First-principles data

| Crystal | Case | Method | Remark | Hf-177 isotropic HFCC [MHz] | Axial part (A∥ − A_iso)/2 of the ¹⁷⁷Hf hyperfine tensor [MHz] |
|---|---|---|---|---|---|
| monoclinic HfO2 | N-for-O substitution neighboring an In-for-Hf substitution, charge +3, spin 1/2, on the O site with 3 Hf at a mean 2.08 Å, about C1 symmetry, nucleus: Hf with 6 O at 2.06 to 2.16 Å and 1 N at 2.43 Å, 2.43 Å from the atom with the most spin | HSE06 | the isotropic part lacks core polarization | -8.49 | -0.78 |